First-principles data

Crystal	Symmetry	Case	Theory	Remark	Result	experimental value
GeSi3C3Sn	No. 156	-0.5% uniaxial deformation along [1-100]	PBEsol	-	D(E) averaged from about 0.2 eV below to about 0.2 eV above EF 0.178 states/eV per atom	-
SnTe (tin telluride)	No. 166	lattice fixed to that of GeTe	LDA	doubtful	D(E) averaged from about 0.2 eV below to about 0.2 eV above EF 0.126 states/eV per atom	-
GaAlNAs	No. 156	shear strain of +3% between the [0001] and [1-100] directions	PBE	-	D(E) averaged from about 0.2 eV below to about 0.2 eV above EF 0.144 states/eV per atom; energy difference ΔE with respect to the unstrained lattice 1.970 meV/atom; tangential stress 1.219 GPa	-
Pd4GeSi3	No. 146	-	SCAN	-	D(E) averaged from about 0.2 eV below to about 0.2 eV above EF 0.280 states/eV per atom	-
MgZn5Bi4	P-42m	-	revTPSS	doubtful	D(E) averaged from about 0.2 eV below to about 0.2 eV above EF 0.261 states/eV per atom	-
SrLaNi2S6 (strontium lanthanum nickel sulfide)	No. 225	-	PBEsol	-	D(E) averaged from about 0.2 eV below to about 0.2 eV above EF 0.658 states/eV per atom	-
L12 TaCo3	No. 221	-	PBEsol	-	D(E) averaged from about 0.2 eV below to about 0.2 eV above EF 0.990 states/eV per atom; avg. Fermi velocity vF 2.520 10⁵ m/s	-
PtFe	Pm-3m	-	PBEsol	not the ground state	D(E) averaged from about 0.2 eV below to about 0.2 eV above EF 1.362 states/eV per atom; avg. Fermi velocity vF 3.243 10⁵ m/s; spin polarisation in the vicinity of the Fermi level -80.92 %; highest spin moment of any atom 2.898 μ_B	PtFe (CuAuI type, P4/mmm): ordered moment 2.8 μB (for Fe, 300 K, atomically ordered)
TiBiFe2O6 (titanium bismuth iron oxide)	No. 146	-2.25% uniaxial deformation along [0001]	PBE	not the ground state	D(E) averaged from about 0.2 eV below to about 0.2 eV above EF 0.553 states/eV per atom; spin polarisation in the vicinity of the Fermi level -99.96 %; highest spin moment of any atom 3.470 μ_B	-
intermetallic TaNbNi2Al4	No. 8	-	PBEsol	-	D(E) averaged from about 0.2 eV below to about 0.2 eV above EF 0.755 states/eV per atom	-
HfSnSe4 (hafnium tin selenide)	No. 123	-	SCAN	-	D(E) averaged from about 0.2 eV below to about 0.2 eV above EF 0.556 states/eV per atom	-
intermetallic WMo	No. 38	-	PBEsol	-	D(E) averaged from about 0.2 eV below to about 0.2 eV above EF 0.541 states/eV per atom	-